gaseous CH2OMe, name: methoxymethyl radical by ωB97M-V//ωB97X-D3(BJ) → contribution of oxygen 2p atomic orbitals to the molecular orbital holding the excess electron in the rearranged anion 80 %, contribution of hydrogen 1s atomic orbitals to the molecular orbital holding the excess electron in the rearranged anion 16 %, root-mean-square radius of the orbital occupied by the excess electron in the rearranged anion 1.3 angstrom